{"formula": "RuTaCN", "sg": "Amm2", "xc": "DFT (r2SCAN)", "density of states within about 0.2 eV of the Fermi level [states/eV per atom]": 0.486}
{"formula": "BGa", "sg": "R3m, No. 160", "xc": "r²SCAN+SOC", "density of states within about 0.2 eV of the Fermi level [states/eV per atom]": 0.202, "mean Fermi velocity [10⁵ m/s]": 12.82}
{"formula": "Ba2CaNbO6", "sg": "C2/m, No. 12", "case": "-3% uniaxial strain along [100]", "xc": "DFT-PBEsol", "density of states within about 0.2 eV of the Fermi level [states/eV per atom]": 0.966, "energy relative to the unstrained cell [meV/atom]": 6.044, "uniaxial stress, positive in tension [GPa]": -4.381}
{"formula": "MoNbPdTa", "sg": "F-43m, No. 216", "xc": "DFT (r2SCAN)", "density of states within about 0.2 eV of the Fermi level [states/eV per atom]": 1.098, "mean Fermi velocity [10⁵ m/s]": 3.586, "Drude plasma energy (mean over directions) [eV]": 5.653, "resistivity times mean free path, ρλ (mean over directions) [10⁻¹⁶ Ω m²]": 6.606}
{"formula": "manganese ditelluride", "sg": "P-3m1, No. 164", "xc": "DFT (LDA)", "density of states within about 0.2 eV of the Fermi level [states/eV per atom]": 0.784, "mean Fermi velocity [10⁵ m/s]": 3.211, "spin polarisation near the Fermi level [%]": -50.54, "largest spin moment on one atom [μB]": 2.237, "shear modulus (Hill average) [GPa]": 19.41, "Young's modulus (Hill average) [GPa]": 50.81, "experiment": "MnTe2 (cubic, Pa-3): ordered moment = 5 μB (for Mn, 4.2 K)"}
{"formula": "Co2P2Ta", "sg": "P-3m1, No. 164", "case": "on the lattice of ZrCo2P2", "xc": "AM05", "density of states within about 0.2 eV of the Fermi level [states/eV per atom]": 0.569}
{"formula": "Mn3AuN", "sg": "Pm-3m", "xc": "DFT-PBEsol", "remark": "not the ground state", "density of states within about 0.2 eV of the Fermi level [states/eV per atom]": 0.763, "spin polarisation near the Fermi level [%]": -6.88, "largest spin moment on one atom [μB]": 2.874}
{"formula": "GaNi2Y2", "sg": "Immm, No. 71", "case": "+0.75% biaxial strain in the (001) plane", "xc": "DFT (LDA)", "density of states within about 0.2 eV of the Fermi level [states/eV per atom]": 0.671, "energy relative to the unstrained cell [meV/atom]": 0.939, "mean in-plane stress, positive in tension [GPa]": 1.233}
{"formula": "MgAu2Al", "sg": "P4/mmm", "xc": "hybrid DFT (HSE06)", "density of states within about 0.2 eV of the Fermi level [states/eV per atom]": 0.229, "mean Fermi velocity [10⁵ m/s]": 12.93, "shear modulus (Hill average) [GPa]": 32.24, "Young's modulus (Hill average) [GPa]": 88.23, "elastic constant C11 [GPa]": 179.4, "elastic constant C12 [GPa]": 56.15}
{"formula": "AuGeTe4", "sg": "C2/m, No. 12", "case": "+2.4% biaxial strain in the (010) plane, other dimensions held", "xc": "BEEF-vdW", "density of states within about 0.2 eV of the Fermi level [states/eV per atom]": 0.575, "energy relative to the unstrained cell [meV/atom]": 5.353, "mean in-plane stress, positive in tension [GPa]": 1.089}
{"formula": "ordered Ba0.5Ca0.5N2", "sg": "C2, No. 5", "case": "-3% biaxial strain in the (001) plane, other dimensions held", "xc": "WC", "density of states within about 0.2 eV of the Fermi level [states/eV per atom]": 0.447}
{"formula": "alpha-tin monoxide", "sg": "P4/nmm, No. 129", "case": "-3% uniaxial strain along [110], other dimensions held", "xc": "HSE06+D3(BJ)", "density of states within about 0.2 eV of the Fermi level [states/eV per atom]": 0.051, "energy relative to the unstrained cell [meV/atom]": 10.08, "uniaxial stress, positive in tension [GPa]": -6.622}
{"formula": "Au6Pd", "sg": "P4/mmm", "xc": "DFT-PBEsol", "density of states within about 0.2 eV of the Fermi level [states/eV per atom]": 0.310, "shear modulus (Hill average) [GPa]": 36.08, "Young's modulus (Hill average) [GPa]": 100.4, "elastic constant C11 [GPa]": 179.6, "elastic constant C12 [GPa]": 146.1, "elastic constant C13 [GPa]": 138.4}
{"formula": "CSi3", "sg": "Cm", "xc": "DFT-PBEsol", "density of states within about 0.2 eV of the Fermi level [states/eV per atom]": 0.124}
{"formula": "β-Cu3Ti", "case": "-2% uniaxial strain along [010]", "xc": "AM05", "density of states within about 0.2 eV of the Fermi level [states/eV per atom]": 0.676}
{"formula": "V3CuN", "sg": "Pm-3m", "xc": "DFT (LDA)", "density of states within about 0.2 eV of the Fermi level [states/eV per atom]": 1.053}
{"formula": "AgSSb", "sg": "Pmn2_1, No. 31", "xc": "TASK", "density of states within about 0.2 eV of the Fermi level [states/eV per atom]": 0.300}
{"formula": "As4BGa2In", "sg": "R3m, No. 160", "case": "-0.8% biaxial strain in the (0001) plane", "xc": "optB86b-vdW", "density of states within about 0.2 eV of the Fermi level [states/eV per atom]": 0.035}
{"formula": "D022 MoNi3", "xc": "DFT-PBEsol", "density of states within about 0.2 eV of the Fermi level [states/eV per atom]": 0.754, "mean Fermi velocity [10⁵ m/s]": 3.109, "shear modulus (Hill average) [GPa]": 108.3, "Young's modulus (Hill average) [GPa]": 285.3, "elastic constant C11 [GPa]": 352.4, "elastic constant C12 [GPa]": 227.1}
{"formula": "ordered Hf0.5Zr1.5Zn", "sg": "P4mm, No. 99", "case": "on the lattice of HfZr3Au2", "xc": "rev-vdW-DF2", "density of states within about 0.2 eV of the Fermi level [states/eV per atom]": 1.049}
{"formula": "Dy2Ni2Te", "sg": "P-6m2", "xc": "hybrid DFT (HSE06)", "density of states within about 0.2 eV of the Fermi level [states/eV per atom]": 0.328, "spin polarisation near the Fermi level [%]": 40.81, "largest spin moment on one atom [μB]": 5.077}
{"formula": "OSSb", "sg": "I4/mmm, No. 139", "xc": "r²SCAN+D3(BJ)-ATM", "density of states within about 0.2 eV of the Fermi level [states/eV per atom]": 0.063}
{"formula": "CoCrN2", "sg": "P6_3mc, No. 186", "xc": "hybrid DFT (HSE06)", "remark": "doubtful: a missing or small moment may come from starting with too little spin, or none", "density of states within about 0.2 eV of the Fermi level [states/eV per atom]": 0.253}
{"formula": "ReSeTe", "sg": "P3m1, No. 156", "case": "on the lattice of CrSeTe", "xc": "v2-sregTM", "density of states within about 0.2 eV of the Fermi level [states/eV per atom]": 0.778, "mean Fermi velocity [10⁵ m/s]": 2.901, "spin polarisation near the Fermi level [%]": 50.93, "largest spin moment on one atom [μB]": 1.161}
{"formula": "AlRhTi2", "sg": "P4/mmm, No. 123", "xc": "DFT (LDA)", "density of states within about 0.2 eV of the Fermi level [states/eV per atom]": 1.111, "mean Fermi velocity [10⁵ m/s]": 3.237}
{"formula": "AgCu4La", "sg": "F-43m, No. 216", "xc": "r²SCAN+SOC", "density of states within about 0.2 eV of the Fermi level [states/eV per atom]": 0.508}
{"formula": "W2AuPd3", "sg": "Pmm2", "case": "+2.4% uniaxial strain along [001]", "xc": "HSE03", "density of states within about 0.2 eV of the Fermi level [states/eV per atom]": 0.441, "energy relative to the unstrained cell [meV/atom]": 7.844, "uniaxial stress, positive in tension [GPa]": 6.638}
{"formula": "NbNi2TiZn2", "sg": "P-3m1, No. 164", "case": "at 20 GPa", "xc": "DFT (LDA)", "remark": "doubtful", "density of states within about 0.2 eV of the Fermi level [states/eV per atom]": 0.376}
{"formula": "RhV", "sg": "Cmmm, No. 65", "case": "+4.5% biaxial strain in the (100) plane, other dimensions held", "xc": "PBEsol+SOC", "density of states within about 0.2 eV of the Fermi level [states/eV per atom]": 0.811, "mean Fermi velocity [10⁵ m/s]": 2.336}
{"formula": "SbTaTi", "sg": "I4/mmm, No. 139", "case": "+1.8% shear strain between [001] and [110]", "xc": "HSE03", "density of states within about 0.2 eV of the Fermi level [states/eV per atom]": 0.462, "energy relative to the unstrained cell [meV/atom]": 0.705, "shear stress [GPa]": 0.655}
{"formula": "delta-Al3Pd2", "xc": "DFT (r2SCAN)", "density of states within about 0.2 eV of the Fermi level [states/eV per atom]": 0.213}
{"formula": "BaLa2Co", "sg": "R3m", "xc": "DFT (r2SCAN)", "density of states within about 0.2 eV of the Fermi level [states/eV per atom]": 0.937, "mean Fermi velocity [10⁵ m/s]": 3.077}